Computed values

[r²SCAN] monoclinic YCoHfN3 (space group Cm) (remark: the magnetic order is undecided): net magnetization = 0.2 μ_B/atom